DFT results

Ca5Ir9Sn2B2 (P-6m2) by DFT-r2SCAN -> volume 17 Å³ per atom
Mn4AsCl5 (P2/m, #10), element: Mn by r²SCAN+U+V (U and V by linear response) -> largest moment of an atom by r2SCAN+U+V 4.52 μB
Li3Co2Fe2O8 (C2/m) by r²SCAN+U -> net magnetic moment 0.2 μB per atom
V6Co5Ge5 (I-4) by DFT-r2SCAN -> volume 13 Å³ per atom
La2SnS5 (Pbam) by DFT-r2SCAN -> shear modulus 38 GPa, Young's modulus 97 GPa
LiZrNi2H5 (P4/mmm, #123) by DFT-PBEsol -> volume 8 Å³ per atom
NaYNiRuO6 (P21, #4), element: Na by r²SCAN+U -> mean binding energy of the Na 3.69 eV per atom, mean voltage for removing all the Na 3.69 V, swelling with the Na, against the emptied crystal 4.1 %, energy above rivals with all the Na removed 66 meV per atom, largest strain on taking out all its Na 3.5 %
PbB2O3F2 (Pc, #7) by r²SCAN+rVV10 -> net magnetic moment 0.0 μB per atom
MnSbO3 (Pnma) by r²SCAN+U -> volume 12 Å³ per atom
Mn3Ni8Al5 (Pm-3m, #221) by DFT-r2SCAN -> net magnetic moment 0.9 μB per atom
ZrTiS2 (P-6m2, #187) by DFT-r2SCAN -> density 5.14 g/cm³, energy above competing phases 22 meV/atom, cohesive energy 5.80 eV/atom, states at Fermi level 0.12 per eV per atom
Cr2OF5 (C2, #5) by r²SCAN+U -> volume 11 Å³ per atom
LuFeGa5 (P4/mmm, #123) by DFT-r2SCAN -> volume 17 Å³ per atom
BaCo2O4 (Ima2) by PBE+U -> largest atomic moment 2.60 μB, magnetisation 0.00 T, lead of parallel spins over the best other order -317 meV per magnetic atom
NaLi(BF4)2 (C2/m, #12) by DFT-r2SCAN -> volume 11 Å³ per atom
Zr2TiW3 (Cmcm, #63) by DFT-PBE -> net magnetic moment 0.0 μB per atom